First-principles data

Calculations on an ordered monolayer of the alcohol C8H18O (R-OH → RO* + ½ H2, R = octyl) on bare Mo(110) (3.58 molecules per nm², 1 per cell) with optB88-vdW on rev-vdW-DF2 geometries (remark: not checked against measurements; noisy by about 0.05 eV) yield a work function Φ of the uncoated substrate of 4.85 eV.

With r2SCAN with half a core hole, we obtain for an O atom (neighbours Ga at 1.82 Å (which has 4 O), Ga at 1.83 Å (4 O), Zn at 2.02 Å (5 O)) in a-Ga-Zn-O (cation ratio Ga:Zn = 5:1) (defect-free, melt-quenched sample 3, broadened by 1 eV, energy scale aligned to the experimental peak of ZnO) (remark: not checked against measurements; a learned potential made the glass) an O K-edge absorption cross section at the 1st of 2 peaks of 1.50 Mb and an O K-edge absorption cross section at the 2nd of 2 peaks of 0.92 Mb.

Calculations on PtAl2 [Fm-3m] (fluorite-type structure, under a constant hydrostatic tension of 2 GPa, in tension along [111], other stresses relaxed, stress and strain counted from the hydrostatic state) with r²SCAN (remark: past the first instability in r2SCAN) yield a strain perpendicular to both the pulling direction and [1-10] at 32.5% axial extension of -8.4 % and a strain perpendicular to both the pulling direction and [1-10] at 35% axial extension of -8.6 %.

Calculations on silicon-site gold in zircon-type hafnium silicate (at the chemical-potential limit giving the lowest formation energy, Δμ(Au) = 0 eV, Δμ(Si) = -7.1 eV (elemental references)) with r2SCAN with HSE06 band edges (remark: not converged with the cell's size; not checked against measurements) yield a formation energy E$_{f}$ of the defect with charge +1 for a Fermi level at the top of the valence band of 4.38 eV, a formation energy E$_{f}$ of the defect with charge 0 for a Fermi level at the top of the valence band of 5.85 eV, a formation energy E$_{f}$ of the defect with charge -1 for a Fermi level at the top of the valence band of 8.15 eV, a formation energy E$_{f}$ of the defect with charge -2 for a Fermi level at the top of the valence band of 11.78 eV, a formation energy E$_{f}$ of the defect with charge -3 for a Fermi level at the top of the valence band of 16.09 eV and a ΔH$_{f}$ (E$_{F}$ = E$_{VBM}$ + E$_{g}$/2) of 4.53 eV.

With r2SCAN ΔSCF on r2SCAN+rVV10 geometries, we obtain for a surface Zn atom (bonded to 3 O, and to N of the adsorbate; 1.0 Å below the adsorbate-free surface's top heavy atom) beside the adsorbed product of the step O-H* + Ta(NMe2)5 → O-Ta(NMe2)4* + HNMe2 on hydroxyl-covered wurtzite-type ZnO(0001) bearing 5.6 bridge-bonded OH groups per square nanometer (adsorption density 0.92 nm⁻²) (remark: its lab check passed, but had no case like this; the slab has an unscreened polarization field; the slab's own field lowers the top's lines by roughly 0.2 eV against the substrate's; its calibration, in a metal, may not carry over; the product may have lower forms) a Zn 2p3/2 binding energy (referenced to the vacuum level of the adsorbate-free surface, calibrated to one measured line) of 1024.08 eV.

With r2SCAN with HSE06 band edges, we obtain for a platinum interstitial in tetragonal magnesium fluoride (at the chemical-potential limit giving the lowest formation energy, Δμ(Pt) = 0 eV (elemental reference)) (remark: a lower state may be missing; not checked against measurements) a formation energy E$_{f}$ of the defect with charge +1 for a Fermi level at the top of the valence band of 2.12 eV, a formation energy E$_{f}$ of the defect with charge 0 for a Fermi level at the top of the valence band of 7.22 eV, a formation energy E$_{f}$ of the defect with charge -1 for a Fermi level at the top of the valence band of 14.85 eV, a formation energy E$_{f}$ of the defect with charge -2 for a Fermi level at the top of the valence band of 22.01 eV and a ΔH$_{f}$ (E$_{F}$ = E$_{VBM}$ + E$_{g}$/2) of 6.86 eV.

Calculations on Zn on Al's site next to interstitial H in alpha-Al2O3 [R-3c] (charge +1, spin 1/2, about C1 symmetry, nucleus: Al with 6 O at 1.83 to 2.11 Å, 1.98 Å from the atom with the most spin) with DD-PBE0 on HSE06 geometries (remark: the isotropic part lacks core polarization) yield a ²⁷Al Fermi contact coupling A$_{iso}$ of -12.8 MHz and an axial part b of the aluminum-27 hyperfine interaction (A∥ = A$_{iso}$ + 2b) of 0.95 MHz.

With LAK on r2SCAN geometries, we obtain for an H atom (of a hydroxyl; nearest O at 0.974 and 2.00 Å; its O has In at 2.15 Å (which has 5 O), In at 2.17 Å (5 O)) at interstitial H (charge -1; as a hydroxyl; nearest metals In at 2.6 Å, In at 2.7 Å, In at 2.9 Å, In at 3.2 Å and In at 3.2 Å) in In$_{2}$O$_{3}$ with an amorphous structure (remark: such values missed their lab check, which had only other elements; a learned potential made the glass; metals trap two of the electrons, and in HSE06 such forms are almost never as stable as charge +1; includes a lasting rearrangement of the glass) a quadrupolar coupling C_Q(²H) of 0.272 MHz and a η$_{Q}$ of 0.07.

With HSE06 ΔSCF on r2SCAN+rVV10 geometries, we obtain for a C atom (in C7H20NSi, which has no bond to the surface; bonded to 3 H and C; 2.3 Å above the adsorbate-free surface's top heavy atom) of reacted SiMe3(NEt2) (turned into C7H20NSi (with H from the slab, with no bond to the surface)) on TiO$_{2}$(001) (anatase, hydroxylated, terminal OH at 4.7 nm⁻²) (adsorption density 0.78 nm⁻²) (remark: not checked against measurements; the real surface's full reconstruction is left out; other products may be lower) a core-level C 1s binding-energy shift (relative to C bonded to 3 H and C in gaseous SiMe3(NEt2)) of 0.56 eV.

With DD-r2SCAN + one-dimensional multiphonon theory with HSE06 coupling, we obtain for gallium-site iridium in gallium phosphide (total spin moment of 1 μB in the +1 charge state and 0 μB in the 0 charge state) (remark: the spin is unsure; a lower electronic state was found; from an extrapolated curve; such values missed their lab check badly, and real capture can be far faster) a direct non-radiative multiphonon capture cross-section for holes at room temperature, defect initially in charge state 0 of 3.8e-18 cm².

With r²SCAN, we obtain for an O atom (of a hydroxyl; neighbours Zn at 1.94 Å (which has 4 O), In at 2.29 Å (5 O), In at 2.33 Å (6 O); H at 0.969 Å; 0.97 Å from the defect) at interstitial H (charge +1; as a hydroxyl; nearest metals Zn at 2.3 Å, Zn at 2.5 Å, In at 2.6 Å, In at 2.8 Å and In at 2.8 Å) in amorphous In-Ga-Zn oxide (In:Ga:Zn = 3:1:1) (remark: such values missed their lab check; a learned potential made the glass; includes a lasting rearrangement of the glass) a NQCC C_Q for ¹⁷O of -6.39 MHz and a η$_{Q}$ of 0.69.

Calculations on a free-standing (011) slab of polar orthorhombic (Pca21) HfO$_{2}$ with 8 cation layers (polarization along c, fluorine substituted for oxygen 2:1 on both surfaces, 3 O replaced per surface per 37 Å² cell) with LDA on r2SCAN+rVV10 geometries (remark: not checked against measurements) yield an E$_{vac}$(P+ face) − E$_{vac}$(P− face) of -0.55 eV.

Calculations on C_i near the SiO$_{2}$/4H-SiC(1-100) interface (6.2 Å into the 4H-SiC from interface 2, bonded to 1 C + 2 Si at charge +2, bonded to 4 Si at charge -2, Fermi level at the VBM of 4H-SiC, against graphite) with r²SCAN (remark: one site in one model; not checked against measurements) yield a formation energy, charge state +2 of 4.71 eV, a formation energy, charge state +1 of 5.16 eV and a formation energy, charge state 0 of 6.28 eV.

Calculations on O$_{\mathrm{i}}$ migration in diniobium nitride [P-31m, #162] (highest saddle point along the three-dimensional migration path, O adjacent to 4 Nb and 3 N) with r²SCAN (remark: rough, from a coarse k-mesh) yield a relaxation volume of 7.7 Å^3.

With harmonic transition-state theory on optB88-vdW//rev-vdW-DF2, we obtain for the reaction CoCp(CO)2* → CoCp(CO)* + CO* on Co/Si-terminated CoSi(100) precovered with 2.6 N(CH3)2 per nm² (supercell area of 1.56 nm²) (remark: the same calculation in rev-vdW-DF2 missed its lab check on clean surfaces' barriers; an adsorbed state may be short-lived; no saddle, as the path falls straight to the products; may be too fast, as any rise to the separated fragments isn't counted) a log10 k$_{f}$(200 °C) in s⁻¹ of 10.8, a log10 k$_{f}$(300 °C) in s⁻¹ of 11.2 and a log10 k$_{f}$(400 °C) in s⁻¹ of 11.6.

With r²SCAN, we obtain for a Zn atom (bonded to 4 O; 3.55 Å from the defect) at interstitial H (charge +1; as a hydroxyl; nearest metals Zn at 2.4 Å, Ga at 2.4 Å, In at 2.6 Å, In at 2.6 Å and In at 2.7 Å) in amorphous In-Ga-Zn oxide (In:Ga:Zn = 1:2:1) (remark: not checked against measurements; a learned potential made the glass; without the cell's charged background, about 0.2 eV higher per unit of positive charge; with the core hole its sign may differ) an initial-state ΔBE(Zn 1s) vs. the Zn mean in the defect-free film of 0.42 eV and a ΔE$_{B}$(Zn 1s, initial state) with respect to the same site in the defect-free cell of -0.01 eV.

With RPBE ΔSCF on r2SCAN+rVV10 geometries, we obtain for a Cl atom (bonded to W, and to 2 Ru of the surface) of intact adsorbed WOCl4 on (2×2)-O_hcp/Ru(0001) at θ_O = 0.25 (adsorption density 0.99 nm⁻²) (remark: not checked against measurements; at best metastable, as a reacted form is lower) a Cl 2p3/2 binding energy shift relative to Cl bonded to W in gas-phase WOCl$_{4}$ (work function of the adsorbate-free surface added) of -1.89 eV.

With G0W0@ωB97X-D3(BJ)//ωB97X-D3(BJ), we obtain for gaseous Al(O2CH)2 (name: bis(formato)aluminium) (remark: not checked against measurements) a binding energy of the occupied level numbered 1 from the HOMO, degenerate sets counted once of 7.9 eV, a binding energy of the occupied level numbered 2 from the HOMO, degenerate sets counted once of 12.4 eV, a binding energy of the occupied level numbered 3 from the HOMO, degenerate sets counted once of 12.6 eV, a binding energy of the occupied level numbered 4 from the HOMO, degenerate sets counted once of 13.1 eV, a binding energy of the occupied level numbered 5 from the HOMO, degenerate sets counted once of 14.6 eV and a binding energy of the occupied level numbered 6 from the HOMO, degenerate sets counted once of 14.9 eV.

With r²SCAN, we obtain for nickel trialuminide [Pnma, #62] (Fe3C-type structure (c < a < b), uniaxial tension along [001]) (remark: this method missed its lab check) a tensile σ$_{ideal}$ (first true-stress peak) of 11.7 GPa and a normalised ideal strength σ$_{id}$/E of 0.074.

With r2SCAN+rVV10, we obtain for P42/nmc tetragonal HfO$_{2}$ containing 12.5% titanium on the metal sites (epitaxially strained to the (111) plane of the polar phase at -2% biaxial strain, in its own lowest-energy orientation, single Hf$_{28}$Ti$_{4}$O$_{64}$ SQS) (remark: not checked against measurements; the tetragonal cell is distorted, and is tetragonal only on average) a short lattice constant of the pseudocubic cell of 5.023 Å, an intermediate pseudocubic lattice parameter of 5.032 Å and a longest pseudocubic lattice constant of 5.196 Å.

With harmonic transition-state theory on rev-vdW-DF2, we obtain for the reaction Rh(MeCp)(chd)* + O* → Rh(cyclo[C(CH2)CHCHCHCH])(chd)* + OH* on Rh(100) (chd: 1,3-cyclohexadiene) (remark: this method missed its lab check on barriers; an adsorbed state has a lower form, perhaps behind a barrier) a log10 of the forward reaction rate per site in s⁻¹ at unit coverages and 200 °C of 5.4, a log10 of the forward reaction rate per site in s⁻¹ at unit coverages and 300 °C of 6.5 and a log10 of the forward reaction rate per site in s⁻¹ at unit coverages and 400 °C of 7.3.

Calculations on the beryllium–germanium complex (Be$_{\mathrm{Al}}$–Ge$_{\mathrm{Al}}$) in aluminum nitride (charge +1, spin 1/2, about C1 symmetry, nucleus: Ge with 4 N at 1.87 to 1.88 Å, part of the defect, 3.75 Å from the atom with the most spin) with HSE (remark: the sign means little, as η is near 1) yield a ⁷³Ge quadrupolar coupling constant of -10.5 MHz and a quadrupolar asymmetry parameter η$_{Q}$ of 0.98.

With GGA-PBEsol, we obtain for Ar at the coincidence-site interface joining Mo(110) to TiN(001) (area per solute 0.84 nm², supercell with 12:10 surface cells, rotation angle 26.2°, in-plane strains in TiN of -1.9% and -4.1%) (remark: the same calculation in r2SCAN missed its lab check; an idealized interface, with no sites tried inside the TiN; the fracture surfaces are metastable) a solute-induced change in the work of separation per solute atom in the Rice-Wang model, solute on the TiN side after fracture (negative = embrittling) of -4.83 eV.

With rev-vdW-DF2, we obtain for the surface reaction CH$_{4}$(ads) → CH$_{3}$(ads) + H(ads) on Al/Co-terminated CoAl(110) initially covered with AlCl at 4.4 per nm² (supercell area of 0.91 nm²) (remark: this method missed its lab check on clean surfaces' barriers; the program warned about an electronic state) a transition-state energy relative to the adsorbed reactant of 0.61 eV.

Calculations on Zn_Al at the As core of the 90° Shockley partial dislocation in aluminum arsenide [F-43m, #216] (Burgers vector 1/6⟨112⟩, line along ⟨110⟩, glide plane (111), core structure: glide set, with the double-period reconstruction, one defect per 16.1 Å of line) with r²SCAN yield a distance between zinc and its closest atom in the bulk, charge -1 of 2.45 Å and a Löwdin charge of Zn in the bulk, charge state -1 of 1.26 e.

Calculations on H$_{3}$PO$_{4}$-assisted hydrolysis of the Ge–Si bond in the SiGe cluster model Ge(OH)$_{3}$-SiH$_{3}$ in aqueous solution (3 additional explicit water molecules, 1 M etchant, direct pathway without adduct formation) with PBE0-D3(BJ)/SMD//B3LYP-D4 (remark: this method missed its lab check; ωB97M-V's barriers for Ge and SiGe are far above those from measured etch rates) yield a largest free energy barrier at 25 °C measured from the reactants or any preceding minimum of 171.9 kJ/mol and a per-bond log10 TST rate (rate in s⁻¹) for 1 M etchant at T = 25 °C of -17.3.

With r²SCAN, we obtain for an O atom (bonded to 2 Ga and 1 Zn; to 3 Ga without the defect; 1.63 Å from the defect) at an O vacancy (charge +2; the missing O was bonded to 2 Ga and 1 Zn; nearest metals Ga at 2.0 Å, Ga at 2.1 Å, Zn at 2.1 Å, Ga at 2.2 Å and Ga at 3.2 Å) in a-Ga-Zn-O (cation ratio Ga:Zn = 1:1) (remark: not checked against measurements; a learned potential made the glass; includes a lasting rearrangement of the glass; without the cell's charged background, about 0.2 eV higher per unit of positive charge; with the core hole its sign may differ) an initial-state ΔBE(O 1s) vs. the O mean in the defect-free film of -0.25 eV and a ΔE$_{B}$(O 1s, initial state) with respect to the same site in the defect-free cell of -0.63 eV.

Calculations on an O atom (bonded to 1 In, 1 Ga and 1 Zn; to 2 In, 1 Ga and 1 Zn without the defect; 1.81 Å from the defect) at an O vacancy (charge +2; the missing O was bonded to 1 In, 1 Ga and 1 Zn; nearest metals In at 2.2 Å, Ga at 2.3 Å, Zn at 2.4 Å, Zn at 3.2 Å and Zn at 3.3 Å) in amorphous In-Ga-Zn oxide (In:Ga:Zn = 1:1:2) with LAK on r2SCAN geometries (remark: such values missed their lab check; a learned potential made the glass) yield a NQCC C_Q for ¹⁷O of 4.17 MHz.

Calculations on the reaction Te-O + H2O → Te-OH + H-O of one molecule with one Te-O bond in amorphous-phase TeO$_{2}$ (mean of representative bonds, n = 3) with PBE0-D3(BJ) on r2SCAN+rVV10 geometries (remark: barely checked against measurements; a learned potential made the glass; probably about 0.2 eV too low, to judge by coupled cluster on molecules; many such bonds gave no path; at some sites the attacked bond doesn't fully break) yield a ΔE‡ (relative to the separated gas molecule and glass) of 1.13 eV and a reaction barrier measured from the molecule's most stable state beside the bond of 1.33 eV.

Calculations on the gas-phase oxidative addition RhCl(CO) + PH3 → RhH(PH2)Cl(CO) with CCSD(T)//ωB97X-D3(BJ) (remark: the same calculation in ωB97M-V missed its lab check on activation energies; its basis overbinds saddles with such heavy atoms, so the barrier is probably too low) yield an activation enthalpy ΔH‡ at 298 K for the singlet pathway from isolated reactants of -89.0 kJ/mol.

Calculations on the 24 In atoms in melt-quenched amorphous InGaZnO$_{4}$ (quench rate 3 K/ps) (pristine, quenched model 6) with r2SCAN with semicore states (remark: such values missed their lab check, which had only other elements; a learned potential made the glass) yield a mean absolute ¹¹⁵In NQCC (C_Q) over all In nuclei of 212 MHz, a ¹¹⁵In QCC C_Q (mean magnitude over the 13 atoms with an oxygen coordination number of 5) of 231 MHz and a ¹¹⁵In QCC C_Q (mean magnitude over the 10 atoms with an oxygen coordination number of 6) of 187 MHz.

Calculations on P randomly substituted for Al in scandium trialuminide [Pm-3m, #221] (12.0 defects per 100 lattice sites, i.e. 16% of the Al sublattice) with GGA-PBEsol yield a typical spacing from one phosphorus atom to the closest other phosphorus atom of 3.29 Å, a typical distance d(P–Sc) to the closest Sc atom of 2.71 Å, a typical distance d(P–Al) to the closest Al atom of 2.62 Å, a typical spacing from one scandium atom to the closest other scandium atom of 3.84 Å, a typical distance d(Sc–Al) to the closest Al atom of 2.81 Å and a typical spacing from one aluminum atom to the closest other aluminum atom of 2.80 Å.